Calculated properties

compound, case, method, remark, "log10 of the rate constant of crossing the barrier in s⁻¹ (from the adsorbed state, 1000 °C)"
"H-covered Si(001)-(2×1) with rebonded SB step edges, apart from the reacting sites", "reaction GeCl4(g) → GeCl3* + Cl* (dissociative adsorption) at two neighbouring rebonded atoms at a step's foot (bare Si and bare Si), surface cell area 4.73 nm²", transition-state theory on HSE06-D3(BJ)//r2SCAN+rVV10, r2SCAN+rVV10 missed its lab check on barriers; a lower path may exist, 12.0